SnSb2Te4 in R-3m, rhombohedral, Hg(Sb) defect, 1 out of 8 / r²SCAN+rVV10+SOC (remark: doubtful: it includes the strain energy of another functional's geometry) / energy of substitution: 0.10 eV
ZnHf4N2S in P-6m2, hexagonal, O(N) defect, 1 out of 8 / PBEsol / energy of substitution: -0.53 eV
Na3B20 in P2/m, F substituting for B (site 2 of 6), 1 in 40 / HSE06 / energy of substitution: 0.77 eV
MoTi4C5 in R-3m, rhombohedral, Hf(Ti) defect (site 1 of 2), 1 out of 16 / r2SCAN / energy of substitution: 0.24 eV